Computed values

TaMo2S5Se, ultrathin sheet
functional: optB88-vdW
remark: doubtful
E_vac − EF: 5.99 eV

TiZrPTe2, ultrathin sheet, uniaxial ΔL/L0 = +1.2% along the in-plane direction orthogonal to a shortest lattice vector
functional: GGA-PBEsol
E_vac − EF: 5.05 eV

NbSe2, sheet
functional: r²SCAN
E_vac − EF: 5.04 eV

Ti3SnSe8, ultrathin sheet, biaxially strained in plane by +1%
functional: GGA-PBE
E_vac − EF: 5.38 eV

RuO2 (ruthenium dioxide), ultrathin sheet
functional: r²SCAN
E_vac − EF: 6.49 eV

WReS4, ultrathin sheet, biaxially strained in plane by +0.5%
functional: GGA-PBEsol
E_vac − EF: 4.36 eV

PbPtSe4, ultrathin sheet, constrained to the SnPtSe4 lattice
functional: GGA-PBE
E_vac − EF: 5.23 eV

NbWS4, ultrathin sheet, biaxially strained in plane by +2%
functional: GGA-PBEsol
E_vac − EF: 6.00 eV

MoReSe4, sheet, -0.8% uniaxial strain in its plane, at right angles to a shortest lattice vector
functional: GGA-PBE
E_vac − EF: 4.30 eV

ReMoS2Se2, ultrathin sheet
functional: rev-vdW-DF2
remark: doubtful
E_vac − EF: 4.32 eV

WReSe4, sheet
functional: GGA-PBEsol
E_vac − EF: 4.26 eV

TaS2 (tantalum disulfide), ultrathin sheet, biaxially strained in plane by +0.75%
functional: GGA-PBEsol
E_vac − EF: 5.11 eV

TaNbS2Se2, ultrathin sheet
functional: DFT-LDA
E_vac − EF: 5.20 eV

TaWS4, ultrathin sheet, uniaxial ΔL/L0 = +1.5% along the in-plane direction orthogonal to a shortest lattice vector
functional: GGA-PBE
E_vac − EF: 5.82 eV

NbWMoS6, ultrathin sheet
functional: WC
E_vac − EF: 5.86 eV

TiVO4, ultrathin sheet, biaxially strained in plane by +1.6%
functional: GGA-PBE
E_vac − EF: 6.33 eV